Q: What does r²SCAN give for AuGd3O6 (space group No. 2)?
A: The average vibrational frequency of the gadolinium atoms is 135 cm^-1, the average vibrational frequency of the gold atoms is 154 cm^-1 and the average vibrational frequency of the oxygen atoms is 410 cm^-1.

Task: estimate the r²SCAN result for B4UW (space group No. 65).
Answer: average vibrational frequency of the uranium atoms 131 cm^-1, average vibrational frequency of the tungsten atoms 163 cm^-1 and average vibrational frequency of the boron atoms 600 cm^-1

Q: What does r2SCAN+rVV10 give for beta-ReCl4 (space group P2/c)?
A: The average vibrational frequency of the rhenium atoms is 143 cm^-1 and the average vibrational frequency of the chlorine atoms is 208 cm^-1.

Task: estimate the r2SCAN+U result for CuFe2O8Sr3 (space group No. 25).
Answer: average vibrational frequency of the strontium atoms 136 cm^-1, average vibrational frequency of the copper atoms 235 cm^-1, average vibrational frequency of the iron atoms 282 cm^-1 and average vibrational frequency of the oxygen atoms 343 cm^-1